{"formula": "MnAlSi", "sg": "I4mm", "case": "electrons", "xc": "HSE06 + spin-orbit coupling", "max. power factor/τ (T = 300 K) [×10¹⁰ W/(m K² s)]": 25, "max. power factor/τ (T = 600 K) [×10¹⁰ W/(m K² s)]": 65, "max. power factor/τ (T = 900 K) [×10¹⁰ W/(m K² s)]": 97}
{"formula": "HgCdS2", "sg": "Pna21", "xc": "r2SCAN+rVV10 and r2SCAN", "peak electromechanical coupling k² of the shear thickness mode [%]": 7.8, "maximum clamped-film piezoelectric constant e31,f [C/m2]": 0.68, "largest energy harvesting figure of merit e31,f²/ε [GPa]": 3.7}
{"formula": "nickelous sulfate", "sg": "Cmcm", "xc": "r2SCAN+U", "constant-volume specific heat (Cv, 298 K) [J g⁻¹ K⁻¹]": 0.620}
{"formula": "Sr2SnSbP", "sg": "P2_1/m", "xc": "r2SCAN + spin-orbit coupling", "remark": "The undoped crystal's own electrons and holes change the coefficient by 10 μV/K or more up to 10¹⁸ per cm³ at 600 K and up to 10¹⁹ at 900 K, and the second set's often at heavier doping and lower temperature too. Those values, of which some even have their sign reversed, hang on the gap, and on giving electrons and holes the same relaxation time. r2SCAN usually makes a gap too narrow. HSE06 gives these bands a gap of 0.83 eV", "intrinsic σ/τ along the most conductive axis at 600 K [×10¹⁸ per Ω m s]": 0.032, "intrinsic σ/τ along the most conductive axis at 900 K [×10¹⁸ per Ω m s]": 0.41, "undoped σ/τ along the second-best conducting axis at 600 K [×10¹⁸ per Ω m s]": 0.011, "undoped σ/τ along the second-best conducting axis at 900 K [×10¹⁸ per Ω m s]": 0.13, "undoped electrical conductivity over relaxation time along the third principal axis at 600 K [×10¹⁸ per Ω m s]": 0.0047, "undoped electrical conductivity over relaxation time along the third principal axis at 900 K [×10¹⁸ per Ω m s]": 0.060}
{"formula": "BaCaTi2O6", "sg": "Amm2", "xc": "DFT (r2SCAN)", "remark": "signs depend on the cell's orientation", "r42^el [pm/V]": -2.24, "r51^el [pm/V]": -2.32, "r23^el [pm/V]": -1.97, "r13^el [pm/V]": -2.02, "r33^el [pm/V]": 0.20}
{"formula": "Na3Fe(PO4)2", "sg": "C2/c", "xc": "r2SCAN+U and HSE06", "optical dielectric constant": 2.90, "ε_ionic": 7.88, "refraction index": 1.70, "n_max − n_min": 0.095, "sub-bandgap reflectance": 0.067, "optical polarizability [Å³ per formula unit]": 14.6}
{"formula": "Cd4Te3Se", "sg": "P-43m", "case": "holes in the valence band", "xc": "HSE06 + spin-orbit coupling", "S (300 K, doping 1e+18 cm⁻³) [μV K⁻¹]": 472, "S (300 K, doping 1e+19 cm⁻³) [μV K⁻¹]": 278, "S (300 K, doping 1e+20 cm⁻³) [μV K⁻¹]": 111, "S (300 K, doping 1e+21 cm⁻³) [μV K⁻¹]": 32}
{"formula": "TiCoBi", "sg": "F-43m", "xc": "DFT (r2SCAN)", "longitudinal e_max [C/m2]": 1.98, "maximum longitudinal piezoelectric strain constant [pC/N]": 19.7, "max. piezo charge constant d (shear mode) [pC/N]": 34.1, "magnitude of dh [pC/N]": 0.0, "maximum g33 over all directions [mV m/N]": 57.5, "largest squared electromechanical coupling coefficient for thickness vibration [%]": 6.4}
{"formula": "Y3CuSnS7", "sg": "P6_3", "xc": "DFT (r2SCAN)", "average phonon frequency of the Y atoms [cm^-1]": 130, "average phonon frequency of the Cu atoms [cm^-1]": 138, "average phonon frequency of the Sn atoms [cm^-1]": 149, "average phonon frequency of the S atoms [cm^-1]": 242}
{"formula": "BaAgW2O8", "sg": "P-1", "xc": "r2SCAN and HSE06", "static dielectric constant ε0": 14.7}
{"formula": "CuScTe2", "sg": "R3m", "xc": "r2SCAN+rVV10 and r2SCAN", "remark": "signs depend on the cell's orientation", "piezoelectric matrix element d15 (strain-charge form) [pC/N]": 12.5, "piezoelectric matrix element d22 (strain-charge form) [pC/N]": -6.8, "piezoelectric matrix element d31 (strain-charge form) [pC/N]": 1.5, "piezoelectric matrix element d33 (strain-charge form) [pC/N]": -0.8}
{"formula": "Sc2OSe2", "sg": "C2/m", "xc": "DFT (r2SCAN)", "RMS atomic displacement (Sc, a axis, 298 K) [Å]": 0.087, "Sc rms displacement from equilibrium along b, ⟨u_b²⟩^(1/2), at 298 K [Å]": 0.087, "u_rms,∥c(Sc, 298 K) [Å]": 0.089, "RMS atomic displacement (O, a axis, 298 K) [Å]": 0.087, "O rms displacement from equilibrium along b, ⟨u_b²⟩^(1/2), at 298 K [Å]": 0.105, "u_rms,∥c(O, 298 K) [Å]": 0.090}
{"formula": "lithium dihydrogen arsenate", "sg": "Pna2_1", "case": "holes in the valence band", "xc": "r2SCAN + spin-orbit coupling", "remark": "The holes are so heavy that they may hop rather than move in bands, which the calculation assumes", "S (300 K, doping 1e+18 cm⁻³) [μV K⁻¹]": 807, "S (300 K, doping 1e+19 cm⁻³) [μV K⁻¹]": 609, "S (300 K, doping 1e+20 cm⁻³) [μV K⁻¹]": 410, "S (300 K, doping 1e+21 cm⁻³) [μV K⁻¹]": 215}
{"formula": "LiMgAlF6", "sg": "P321", "xc": "DFT (r2SCAN)", "ordinary index of refraction no (E ⊥ c)": 1.404, "refractive index nc (E ∥ c)": 1.397}
{"formula": "ScWN3", "sg": "R3c", "xc": "r2SCAN + spin-orbit coupling", "intrinsic conductivity per unit relaxation time (σ/τ) at T = 900 K [×10¹⁸ per Ω m s]": 0.00082}
{"formula": "AgMgIrF6", "sg": "P-31c", "case": "at a temperature of 600 K", "xc": "DFT (r2SCAN)", "frequency below which phonons contribute 50% of κL [cm^-1]": 44, "frequency below which phonons contribute 90% of κL [cm^-1]": 163}
{"formula": "molybdic anhydride", "sg": "Pnma", "case": "n-type carriers", "xc": "HSE06 + spin-orbit coupling", "S (900 K, doping 1e+18 cm⁻³) [μV K⁻¹]": -725, "S (900 K, doping 1e+19 cm⁻³) [μV K⁻¹]": -527, "S (900 K, doping 1e+20 cm⁻³) [μV K⁻¹]": -329, "S (900 K, doping 1e+21 cm⁻³) [μV K⁻¹]": -136}
{"formula": "zeta-V2O5", "sg": "C2/m", "case": "at 300 K", "experiment": "V2O5 (Pmmn): thermal conductivity = 4.4 W/(m K) (298 K)", "xc": "DFT (r2SCAN)", "phononic part of the thermal conductivity [W/(m·K)]": 4.9, "κL (isotopically pure) [W/(m·K)]": 4.9, "lattice thermal conductivity including grain-boundary scattering (100 nm grains) [W/(m·K)]": 3.5, "phonon thermal diffusivity [mm²/s]": 2.1, "isochoric volumetric heat capacity [MJ/(m³ K)]": 2.38, "heat-capacity-weighted anharmonic linewidth (% of frequency)": 2.6}
{"formula": "zinc indium selenide", "sg": "P-42m", "case": "at a temperature of 300 K", "xc": "r2SCAN+rVV10", "percentage ratio of third-order to harmonic forces under classical thermal sampling": 20, "four-phonon share of heat-carrying phonon scattering in per cent": 12, "off-diagonal contribution to lattice thermal conductivity in percent": 1}
{"formula": "Y2ZnPtO6", "sg": "P2_1/c", "case": "n-type carriers", "xc": "HSE06 + spin-orbit coupling", "S (600 K, doping 1e+18 cm⁻³) [μV K⁻¹]": -713, "S (600 K, doping 1e+19 cm⁻³) [μV K⁻¹]": -514, "S (600 K, doping 1e+20 cm⁻³) [μV K⁻¹]": -318, "S (600 K, doping 1e+21 cm⁻³) [μV K⁻¹]": -140}
{"formula": "Y2SiO4S", "sg": "Pbcm", "case": "at a temperature of 600 K", "xc": "DFT (r2SCAN)", "percentage ratio of third-order to harmonic forces under classical thermal sampling": 20, "four-phonon share of heat-carrying phonon scattering in per cent": 7, "off-diagonal contribution to lattice thermal conductivity in percent": 26}
{"formula": "Al2SiTe", "sg": "I-42d", "case": "electrons", "xc": "HSE06 + spin-orbit coupling", "S (300 K, doping 1e+18 cm⁻³) [μV K⁻¹]": -483, "S (300 K, doping 1e+19 cm⁻³) [μV K⁻¹]": -288, "S (300 K, doping 1e+20 cm⁻³) [μV K⁻¹]": -119, "S (300 K, doping 1e+21 cm⁻³) [μV K⁻¹]": -33}
{"formula": "AgSbTe2", "sg": "R-3m", "xc": "r2SCAN + spin-orbit coupling", "remark": "The undoped crystal's own electrons and holes change the coefficient by 10 μV/K or more up to 10²¹ per cm³ at 300 K, up to 10²¹ at 600 K and up to 10²¹ at 900 K, and the second set's often at heavier doping and lower temperature too. Those values hang on the overlap, and on giving electrons and holes the same relaxation time. r2SCAN can close a real gap. HSE06 gives these bands no gap", "undoped electrical conductivity over relaxation time along the a axis at 300 K [×10¹⁸ per Ω m s]": 150, "undoped electrical conductivity over relaxation time along the a axis at 600 K [×10¹⁸ per Ω m s]": 160, "undoped electrical conductivity over relaxation time along the a axis at 900 K [×10¹⁸ per Ω m s]": 170, "ratio of c-axis electrical conductivity to relaxation time at 300 K without doping [×10¹⁸ per Ω m s]": 150, "ratio of c-axis electrical conductivity to relaxation time at 600 K without doping [×10¹⁸ per Ω m s]": 160, "ratio of c-axis electrical conductivity to relaxation time at 900 K without doping [×10¹⁸ per Ω m s]": 170}
{"formula": "PtSe4", "sg": "P2_1/c", "case": "at a temperature of 300 K", "xc": "r2SCAN+rVV10", "remark": "metallic, and in good metals electrons carry most of the heat; the lattice part leaves out scattering by electrons, so may be too high", "a-axis κph within one 100 nm crystallite [W/(m·K)]": 0.68, "lattice contribution to the thermal conductivity along b within one grain of size 100 nm [W/(m·K)]": 5.3, "c-axis κph within one 100 nm crystallite [W/(m·K)]": 4.0}
{"formula": "molybdenum digermanide", "sg": "Pnma", "case": "at a temperature of 300 K", "xc": "DFT (r2SCAN)", "percentage ratio of third-order to harmonic forces under classical thermal sampling": 12, "four-phonon share of heat-carrying phonon scattering in per cent": 4, "off-diagonal contribution to lattice thermal conductivity in percent": 1}
{"formula": "Sr4GaSi3", "sg": "Pmm2", "xc": "DFT (r2SCAN)", "electron–phonon coupling constant λ": 0.19, "partial λ of the lowest three phonon branches relative to λ_tot [%]": 26, "critical temperature for superconductivity [K]": 0.00, "anisotropic Tc [K]": 0.00, "phonon-enhanced Sommerfeld coefficient [mJ/(K² mol of formula units)]": 5.4, "total DOS at the Fermi level (both spins) [per eV per atom]": 0.24}
{"formula": "ZnAl2GeN4", "sg": "I-42m", "xc": "DFT (r2SCAN)", "dω_max/dP [cm-1/GPa]": 4.5, "γi of the highest-frequency mode": 1.20, "minimum mode Grüneisen parameter for frequencies at or above 50 cm-1": 0.32, "K0 [GPa]": 200}
{"formula": "LiUO2(PO4)·4H2O", "sg": "P4/n", "xc": "r2SCAN+rVV10", "average phonon frequency of the Li atoms [cm^-1]": 423, "average phonon frequency of the U atoms [cm^-1]": 143, "average phonon frequency of the H atoms [cm^-1]": 1693, "average phonon frequency of the P atoms [cm^-1]": 636, "average phonon frequency of the O atoms [cm^-1]": 431}
{"formula": "Co2FeF6", "sg": "P42/mnm", "xc": "r2SCAN+U", "Co RMS displacement per axis at 0 K [Å]": 0.041, "Fe RMS displacement per axis at 0 K [Å]": 0.042, "F RMS displacement per axis at 0 K [Å]": 0.064}
{"formula": "K2GeSe3", "sg": "P-1", "xc": "r2SCAN+rVV10", "RMS atomic displacement (K, a axis, 298 K) [Å]": 0.186, "K rms displacement from equilibrium along b, ⟨u_b²⟩^(1/2), at 298 K [Å]": 0.180, "u_rms,∥c(K, 298 K) [Å]": 0.167, "RMS atomic displacement (Ge, a axis, 298 K) [Å]": 0.133, "Ge rms displacement from equilibrium along b, ⟨u_b²⟩^(1/2), at 298 K [Å]": 0.136, "u_rms,∥c(Ge, 298 K) [Å]": 0.138}
{"formula": "MgCd2O3", "sg": "Cmc2_1", "xc": "hybrid DFT (HSE06)", "optical dielectric constant": 3.80, "refraction index": 1.95, "n_max − n_min": 0.021, "sub-bandgap reflectance": 0.103, "optical polarizability [Å³ per formula unit]": 10.1}
{"formula": "Ba2SnBiAs", "sg": "P2_1/m", "case": "at a temperature of 300 K", "xc": "r2SCAN+rVV10", "remark": "metallic, and in good metals electrons carry most of the heat; the lattice part leaves out scattering by electrons, so may be too high", "a-axis κph within one 100 nm crystallite [W/(m·K)]": 0.34, "lattice contribution to the thermal conductivity along b within one grain of size 100 nm [W/(m·K)]": 0.68, "c-axis κph within one 100 nm crystallite [W/(m·K)]": 0.33}